Simulation summary

PBEsol predicts that AgLa2O3H (Immm) has a formation enthalpy of -2.04 eV per atom.
r2SCAN gives In$_6$GaP$_7$ (R3, no. 146) a formation enthalpy of -0.39 eV per atom.